Crystal  System  Theory  Remark  Harmonic O–H stretch wavenumber [cm^-1]  Oxygen–hydrogen bond length [Å]  net Bader charge of H [e]
H_i in amorphous InGaZnO₄  charge -1, as a hydroxyl whose O is bonded to Ga at 2.15 Å, In at 2.30 Å, In at 2.40 Å, with the next O 2.18 Å from H  DFT (r2SCAN)  a learned potential made the glass; this method's wavenumbers just missed their lab check  3625  0.973  0.58